{"formula": "PbPtO4", "sg": "I4_1md", "xc": "r2SCAN+rVV10", "formation enthalpy [eV per atom]": -0.82}